BEEF-vdW run on HfNb2CN2 (I4mm), F_C, 1 in 5 finished: N(E) within ~0.4 eV of E_F = 0.357 states/eV per atom
HSE06+D3(BJ) run on Ca4H2F2Br3Cl (Fmm2) finished: heat of formation = -2.51 eV atom⁻¹
PBEsol run on γ-InSe, Re_In (site 2 of 2), 1 in 14 (remark: doubtful: it includes the strain energy of another functional's geometry) finished: substitutional energy = 4.22 eV
PBEsol run on D022 VAl3 (I4/mmm), La substituting for V, 1 in 9 finished: N(E) within ~0.4 eV of E_F = 0.368 states/eV per atom
PBEsol run on Mn3FeB3C (Pm) finished: heat of formation = -0.33 eV atom⁻¹
PBEsol run on intermetallic Au2Ag (100) (Cmcm), 10.2 Å film finished: surface energy per unit area = 1.16 J m⁻²
r2SCAN run on intermetallic Y3Pd2Sn3 (P31m) finished: cell length a = 7.635 Å, unit-cell edge length c = 3.727 Å
r2SCAN run on OsFeP2 (Pmc21) finished: N(E) within ~0.4 eV of E_F = 0.379 states/eV per atom, Voigt–Reuss–Hill shear modulus = 128.8 GPa, modulus of elasticity (Hill average) = 325.1 GPa, Poisson's ratio ν_H in the Hill approximation = 0.262, polycrystalline longitudinal elastic wave velocity v_l = 6.228 km s⁻¹, isotropic aggregate V_S = 3.536 km s⁻¹
vdW-DF-cx run on WP2 (Cmc21), Zn substituting for W, 1 in 12 finished: N(E) within ~0.4 eV of E_F = 0.228 states/eV per atom
r2SCAN run on Mg5Ni (P-62m), Co substituting for Ni, 1 in 6 finished: substitutional energy = 0.82 eV
PBEsol run on MgPb2SnTe4 (P2/m), Al substituting for Pb (site 1 of 2), 1 in 8 (remark: doubtful) finished: net spin magnetic moment per cell = 0.291 Bohr magnetons, largest single-site spin moment (m_max) = 0.062 Bohr magnetons
MS-PBEl run on ordered K0.2Na0.8I (110) (I4/mmm), 9.8 Å film (remark: doubtful: it includes the strain energy of another functional's geometry) finished: surface energy per unit area = 0.04 J m⁻²